| formula | symmetry | system | theory | remark | result |
|---|---|---|---|---|---|
| amorphous SiO2 with 4.1 OH per nm² | - | reaction O-H* + MoO2Cl2 → O-MoO2Cl* + HCl at a full inhibitor layer of butyltrihydroxysilane (bound by Si(nBu)(OH)3 + H* → SiC4H11O2* + H2O; 2.8 per nm²), 1.45 nm² cell, gas at 10 Pa | transition-state theory on rev-vdW-DF2//r2SCAN+rVV10 | not checked against measurements; an unconfirmed saddle; one patch of a glass that a learned potential made; the separated products may be too high; the slab has a lower form; with estimated vibrations | log10 of the net rate per site in s⁻¹, ignoring competing reactions (250 °C) -6.1; log10 of the net rate per site in s⁻¹, ignoring competing reactions (400 °C) -5.0; log10 of the net rate per site in s⁻¹, ignoring competing reactions (550 °C) -4.2 |
| β-trisilicon tetranitride | - | H_i–Si_N center, charge +1, spin 1/2, on the N site with 3 Si at a mean 1.74 Å, about Cs symmetry, nucleus: Si with 4 N at 1.70 to 1.83 Å, 4.62 Å from the atom with the most spin | DD-PBE0 on HSE06 geometries | this charge is never the stable one; the isotropic part lacks core polarization | isotropic ²⁹Si hyperfine coupling a -20.8 MHz; axial ²⁹Si hyperfine coupling b (A∥ = a + 2b) -1.68 MHz |
| bare Ag(111) | - | ordered monolayer of the thiol C18H38S (R-SH → RS* + ½ H2, R = octadecyl) | optB88-vdW on rev-vdW-DF2 geometries | not checked against measurements; without the metal adatoms that real thiolates bind; a small difference, which magnifies errors | reaction energy per added molecule (on going from 3.97 to 4.63 per nm², negative if favourable) -2.9 eV; reaction energy per added molecule (on going from 4.63 to 5.56 per nm², negative if favourable) -2.7 eV |
| InGaZnO4 (R3m) with Ta on 25% of the Ga sites (3.1×10²¹ cm⁻³) | - | crystal with Ga and Zn in separate layers, periodic array of neutral dopants, at the undoped r2SCAN lattice, no spin-orbit coupling | TASK on r2SCAN geometries | not checked against measurements | mean energy of the lowest majority-spin Ta d level in the conduction band (above the valence band edge) 4.64 eV; bottom of the lowest majority-spin Ta d level in the conduction band (above the valence band edge) 4.37 eV; top of the lowest majority-spin Ta d level in the conduction band (above the valence band edge) 4.76 eV; filling of the lowest majority-spin Ta d level in the conduction band 48 %; share on Ta of the lowest majority-spin Ta d level in the conduction band 72 % |
| surface reaction cyclo[C(CH2CH2)CH(O)CHCHCHCH](ads) → cyclo[C(CH2CH)CH(O)CHCHCHCH](ads) + H(ads) on Ru(10-11) | - | - | optB88-vdW//rev-vdW-DF2 | the same calculation in rev-vdW-DF2 missed its lab check | activation barrier from the adsorbed reactant 0.33 eV |
| gaseous tricarbonyl(nitrosyl)cobalt (Co(CO)3(NO)) | - | Co atom (bonded to N and 3 C), molecule in vacuo | r2SCAN ΔSCF on r2SCAN+rVV10 geometries | its calibration, in a metal, may not carry over; less sure for a transition metal in a compound | core-level Co 2p3/2 binding energy (from the vacuum level, calibrated to one measured line) 787.76 eV |
| cubic elemental silicon | Fd-3m | uniaxial tension along [100] superimposed on a constant hydrostatic tensile stress of 2 GPa, other stress components relaxed, stress and strain relative to the hydrostatic state | r2SCAN | - | true tensile stress (at 30% tensile strain) 28.6 GPa; true tensile stress (at 32.5% tensile strain) 27.8 GPa |
| free-standing HfO2 slab (parent phase: polar orthorhombic Pca21, orientation: (101), cation layers: 8) | - | c as the polar axis, H⁺ adsorbed on the negative surface and O exchanged for N on the positive surface, 1 of each per cell of area 36 Å² | r2SCAN+rVV10 | not checked against measurements | change from the bulk in the spacing between cation layers 7 and 8 (counted from the polarization's positive face) -10.9 % |
| CsCl-type RuAl(110) / about 10 Å of melt-quenched Ti3SiN4 / CsCl-type RuAl(110) junction | - | lowest-energy of 3 small samples, layers listed bottom to top, close-packed rows parallel | LAK + Landauer transport | the same calculation in r2SCAN missed its lab check on sharp joins of pure metals; a learned potential made the glass | specific resistance 8.95 fΩ m²; mean electron reflection probability 92.4 %; Landauer conductance per area 0.1032 ×10¹⁵ S/m² |
| layered hexagonal (held flat) Al0.75Sc0.25N with B on 2.08% of the cation sites | - | stress-free, one quasi-random Al35Sc12BN48 cell | HSE06 on r2SCAN+rVV10 geometries | not checked against measurements | energy relative to the wurtzite phase 116.2 meV per formula unit |
| (227)[1-10] symmetric tilt CSL boundary (Σ = 57) in BCC Mo | - | - | PBEsol | not checked against measurements; the work of separation may be too high; may not be converged | work of separation 4.79 J/m² |
| the reaction Al(Me-amd)(CH3)2* → Al(Me-amd)(CH3)* + CH3* on Al-terminated RuAl(100) | - | Me-amd: N,N'-dimethylacetamidinate | RPBE//rev-vdW-DF2 | this method puts whole depositions too far uphill | reaction energy (each species adsorbed separately) -0.24 eV |
| a free-standing (10-11) film of 2 cation layers cut from hexagonal (P-3m1) La2O3 | - | indexed on a 3.9 × 3.9 × 6.1 Å cell, bare | HSE06 on r2SCAN+rVV10 geometries | not checked against measurements; the film left that phase as it relaxed, and what it became depends on the search | excess energy per surface area (mean of both faces, relative to the crystal) 0.645 J/m²; energy relative to the bulk hexagonal (P-3m1) phase 551.0 meV per cation; magnitude of the difference between its faces' vacuum levels 0.00 eV |
| amorphous In-Ga-Zn oxide (In:Ga:Zn = 5:1:3) | - | In atom (neighbours O at 2.02, 2.07, 2.08, 2.15 and 2.25 Å; nearest metal In at 3.12 Å), defect-free, quenched sample 2 | r2SCAN | not checked against measurements; a learned potential made the glass | initial-state In 1s binding-energy shift (relative to its element's mean in the defect-free film) -0.24 eV |
| HBr adsorbate on (2×1)-reconstructed diamond(100) terminated by one H per surface dimer atom | - | molecular adsorbate, areal density 0.99 nm⁻² | HSE06-D3//r2SCAN+rVV10 | not checked against measurements | adsorption energy (negative if bound) -0.19 eV |
| amorphous InGaZnO_x (In/Ga/Zn molar ratio 2/1/2) | - | Ga atom (bonded to 4 O; 2.90 Å from the defect) at interstitial H (charge +1; as a hydroxyl; nearest metals In at 2.5 Å, Zn at 2.7 Å, In at 2.8 Å, Ga at 2.9 Å and In at 3.1 Å) | r2SCAN | such values missed their lab check; a learned potential made the glass | quadrupole coupling C_Q of ⁷¹Ga -14.9 MHz; field-gradient asymmetry η 0.38 |